According to r²SCAN-D4//ωB97X-D3(BJ), the unimolecular decomposition of RhH(CO)2(g) to Rh(CO)2(g) and H(g) (remark: not checked against measurements) has an energy required to break the bond at T = 0 K of 2.87 eV.
At the PBE0-D3(BJ)//ωB97X-D3(BJ) level, the dissociation of gaseous Si(SiCl3)Cl into SiCl and SiCl3 (remark: not checked against measurements) shows an energy required to break the bond at T = 0 K of 2.48 eV.
At the ωB97M-V//ωB97X-D3(BJ) level, the unimolecular decomposition of SiCl2(OH)2(g) to SiCl(OH)2(g) and Cl(g) (remark: not checked against measurements) shows an energy required to break the bond at T = 0 K of 5.00 eV.
At the B2GP-PLYP-D3(BJ)//ωB97X-D3(BJ) level, the gas-phase dissociation Nb(SH)5 → Nb(SH)4 + SH (remark: not checked against measurements) shows an energy required to break the bond at T = 0 K of 2.21 eV.